{"compound": "ordered Sn0.125Si0.375Ge0.5", "space_group": "Pmm2", "system": "In_Si center (site 2 of 2), 16.7% In", "method": "PBEsol", "calculated energy of the lowest unoccupied state relative to the highest occupied state [eV]": 0.000}
{"compound": "RbYCdN2", "space_group": "Pmm2", "system": "In substituting for Cd, 1 in 6", "method": "PBEsol", "calculated energy of the lowest unoccupied state relative to the highest occupied state [eV]": 0.000}
{"compound": "Cs2Se", "space_group": "Pnma", "system": "neutral H interstitial, 24-atom cell", "method": "HSE06", "calculated energy of the lowest unoccupied state relative to the highest occupied state [eV]": 1.335, "net spin magnetization integrated over the cell [Bohr magnetons]": 1, "largest atomic spin magnetic moment [Bohr magnetons]": 0.205}
{"compound": "Ga2In2P3As", "space_group": "R3m", "system": "Si_Ga center (site 2 of 2), 1 in 8", "method": "PBEsol+D3(BJ)", "calculated energy of the lowest unoccupied state relative to the highest occupied state [eV]": 0.000}
{"compound": "ordered PbSe0.25S0.75", "space_group": "Pm-3m", "system": "Te_Se center, 1 in 4", "method": "LDA", "calculated energy of the lowest unoccupied state relative to the highest occupied state [eV]": 0.037}
{"compound": "Al5GaN3P3", "space_group": "Cm", "system": "O_N center (site 3 of 3), 1 in 9", "method": "PBE", "calculated energy of the lowest unoccupied state relative to the highest occupied state [eV]": 0.000}
{"compound": "molybdenite (MoS2)", "space_group": "P63/mmc", "system": "Fe_Mo center, under +1% of biaxial strain in the (0001) plane, 1 in 8", "method": "PBE+D3(BJ)", "calculated energy of the lowest unoccupied state relative to the highest occupied state [eV]": 0.033}
{"compound": "Al3PAsSb", "space_group": "P3m1", "system": "neutral V_As center, 24-atom cell", "method": "r²SCAN", "remark": "doubtful: the moment doesn't fit the electron count, so bands are partly filled on this k-mesh", "calculated energy of the lowest unoccupied state relative to the highest occupied state [eV]": 0.000}
{"compound": "InGa3Te2Se2", "space_group": "P3m1", "method": "PBEsol+D3(BJ)", "calculated energy of the lowest unoccupied state relative to the highest occupied state [eV]": 0.026}
{"compound": "ordered Sn0.75Ge0.25O2", "space_group": "Pmmm", "method": "PBE", "calculated energy of the lowest unoccupied state relative to the highest occupied state [eV]": 0.130}
{"compound": "delafossite RhCuO2", "system": "Pb_Rh center, 1 in 7", "method": "PBEsol", "calculated energy of the lowest unoccupied state relative to the highest occupied state [eV]": 0.000}
{"compound": "Td-WSe2", "space_group": "Pmn21", "method": "LDA", "calculated energy of the lowest unoccupied state relative to the highest occupied state [eV]": 0.000}
{"compound": "InP", "space_group": "Imm2", "system": "Sn_P center, under -1.2% of biaxial strain in the (110) plane, 1 in 16", "method": "PBE", "calculated energy of the lowest unoccupied state relative to the highest occupied state [eV]": 0.000}
{"compound": "CuSe2O5", "space_group": "P-1", "method": "PBEsol+U", "calculated energy of the lowest unoccupied state relative to the highest occupied state [eV]": 1.465}
{"compound": "Ga2InN3", "space_group": "P3m1", "system": "neutral N interstitial, 24-atom cell", "method": "PBE+D3", "calculated energy of the lowest unoccupied state relative to the highest occupied state [eV]": 0.000}
{"compound": "FeLiF3", "space_group": "P213", "system": "neutral V_Li center, 40-atom cell", "method": "PBEsol", "calculated energy of the lowest unoccupied state relative to the highest occupied state [eV]": 0.000}